DFT results

HSE06 hybrid DFT run on monoclinic HfO₂ in P2₁/c, monoclinic, Lu_{Hf}–Ta_{Hf} pair, charge -1, spin 1/2, about C1 symmetry, nucleus: Lu with 7 O at 2.15 to 2.35 Å, part of the defect, 3.3 Å from the atom with the most spin (remark: the isotropic part lacks core polarization) finished: isotropic ¹⁷⁵Lu hyperfine coupling a = 12.9 MHz, anisotropic ¹⁷⁵Lu hyperfine constant b (A∥ = a + 2b) = 0.69 MHz